Computed values

With HISS, we obtain for an Au-on-Cu substitution in CuFe2Sc5 [Fmmm] (substitution level 1/4) an electronic density of states near the Fermi level (within about 0.4 eV) of 0.566 states/eV per atom.
Calculations on PtPd3Si8 [C2/m] with r²SCAN yield a mixing energy relative to PtSi2 and PdSi2 in the Pnnm structure of 0.176 meV per atom.
Calculations on a B-on-N substitution (site 1 of 2) in beta-Cr2N (doped with 16.7% boron) with LDA (VWN) yield an electronic density of states near the Fermi level (within about 0.4 eV) of 1.087 states/eV per atom.
With optB88-vdW, we obtain for the neutral W vacancy (next to 8 Ti and 6 W) in WTi [Pmmn] (32 atoms per supercell) an electronic density of states near the Fermi level (within about 0.4 eV) of 1.368 states/eV per atom.